First-principles data

formula  case  functional  remark  result
low-density non-crystalline InGaZnO4 (mass density 4.75 g/cm³)  O atom (bonded to 2 Ga and 1 Zn at 1.83 to 1.90 Å), defect-free, quenched sample 3  r2SCAN with semicore states  such values missed their lab check; a learned potential made the glass  oxygen-17 quadrupolar coupling C_Q 4.50 MHz
amorphous In-Ga-Zn oxide (In:Ga:Zn = 1:3:2)  O atom (bonded to 1 In, 2 Ga and 1 Zn at 1.93 to 2.16 Å), defect-free, quenched sample 7  LAK on r2SCAN geometries  such values missed their lab check; a learned potential made the glass  oxygen-17 quadrupolar coupling C_Q -2.05 MHz
non-crystalline In–Ga–Zn oxide with [In]:[Ga]:[Zn] = 3:1:2  O atom (bonded to 1 In, 1 Ga and 1 Zn; to 2 In, 1 Ga and 1 Zn without the defect; 3.05 Å from the defect) at an O vacancy holding one H (charge -1; as H on metal; the missing O was bonded to 1 In, 1 Ga and 2 Zn; nearest metals Zn at 1.9 Å, Ga at 1.9 Å, Zn at 2.4 Å, In at 3.2 Å and Ga at 3.4 Å)  HSE06 on r2SCAN geometries  such values missed their lab check; a learned potential made the glass; it may ionize in a larger cell; metals trap two of the electrons, and in HSE06 such forms are almost never as stable as charge +1  oxygen-17 quadrupolar coupling C_Q 4.25 MHz
non-crystalline In–Ga–Zn oxide with [In]:[Ga]:[Zn] = 1:1:4  O atom (bonded to 1 Ga and 3 Zn at 1.80 to 2.36 Å), defect-free, quenched sample 1  r²SCAN  such values missed their lab check; a learned potential made the glass  oxygen-17 quadrupolar coupling C_Q -3.57 MHz; electric field gradient asymmetry parameter 0.72
non-crystalline In–Ga–Zn oxide with [In]:[Ga]:[Zn] = 4:2:3  O atom (bonded to 1 In and 2 Ga; 3.26 Å from the defect) at an O vacancy (charge +2; the missing O was bonded to 1 Ga and 2 Zn; nearest metals Zn at 2.0 Å, Ga at 2.1 Å, Zn at 2.3 Å, In at 3.5 Å and Ga at 3.6 Å)  LAK on r2SCAN geometries  such values missed their lab check; a learned potential made the glass  oxygen-17 quadrupolar coupling C_Q 4.05 MHz